Computed values

the gas-phase reaction GaCl3(CO) → GaCl3 + CO was studied in ωB97M(2)//PBE0-D3(BJ) (remark: this method missed its lab check), where its bond dissociation enthalpy (BDE) at 298 K equals 30.4 kJ mol⁻¹.